formula & symmetry & system & method & remark & result \\
\hline
CrCu₂S₈Ti₃ & R-3m, #166 & nitrogen incorporated on the sulfur sublattice (next to 1 Cu and 3 Ti), 1 in 16 & DFT (r2SCAN) & not the ground state & average DOS within approximately ±0.4 eV of the Fermi level 0.276 states/eV per atom; max. atomic spin moment m_s 2.792 μ_B \\
BPt₂ & P6₃/mmc, #194 & palladium incorporated on the platinum sublattice, 1 in 16 & DFT-PBEsol & - & average DOS within approximately ±0.4 eV of the Fermi level 0.489 states/eV per atom \\